IrTe2, (100) film, about 10 Å thick, with Se for the outermost Te by r2SCAN => density of states within about 0.2 eV of the Fermi energy 0.651 states/eV per atom
(100) orthorhombic NiSi surface [Pmmn, orthorhombic], 4.4 Å slab by r2SCAN+rVV10 => density of states within about 0.2 eV of the Fermi energy 0.318 states/eV per atom